Crystal & Space group & Case & Theory & Largest persistent d-electron local moment in the paramagnet [μB] & Maximum instantaneous local moment of a d shell [μB] \\
\hline
intermetallic MnRuRhGa & R3m, no. 160 & - & PBEsol+DMFT & 3.355 & 3.572 \\
alpha-vanadium pentoxide & - & +2.25% shear strain between [010] and [001] & PBEsol+DMFT & 0.036 & 1.462 \\